DFT results

[LC-ωPBE-D3(BJ)/SMD//B3LYP-D4] the aqueous cleavage of the Si-Si bond of SiH3-SiH3 (a cluster model of silicon) by HF2⁻ with NH4⁺, 3 further explicit waters, etchant at 1 mol/L, its parts already together, associative path (remark: this method missed its lab check): free energy of the pre-reaction complex with respect to the isolated reactants at 25 °C = 25.4 kJ mol⁻¹, Gibbs energy of activation Δ‡G for TS1 measured from the isolated reactants (formation of the Si-F bond, 25 °C) = 83.1 kJ mol⁻¹, Gibbs free energy of the intermediate (adduct) relative to the separated reactants at 25 °C = 70.7 kJ mol⁻¹, TS2 free energy referenced to the infinitely separated reactants (Si–Si bond rupture and H transfer, 25 °C) = 114.7 kJ mol⁻¹, product-complex free energy at 25 °C, referenced to the free reactants = -64.9 kJ mol⁻¹
[ωB97M-V/C-PCM//B3LYP-D4] the aqueous oxidation of the Si-Ge bond of Si(GeH3)2(OH)-GeH3 (a cluster model of SiGe) by HO2⁻, 3 further explicit waters, etchant at 1 mol/L, multistep oxidation (remark: this method missed its lab check): free energy of the pre-reaction complex with respect to the isolated reactants at 25 °C = -20.5 kJ mol⁻¹, Gibbs energy of activation Δ‡G for TS1 measured from the isolated reactants (formation of the Si-O bond, 25 °C) = 13.5 kJ mol⁻¹, Gibbs free energy of the intermediate (adduct) relative to the separated reactants at 25 °C = -18.6 kJ mol⁻¹, ΔG‡ of TS2 measured from the separated reactants at 25 °C (Ge–O formation with Si–Ge and O–O scission and H transfer) = 1.9 kJ mol⁻¹, product-complex free energy at 25 °C, referenced to the free reactants = -453.6 kJ mol⁻¹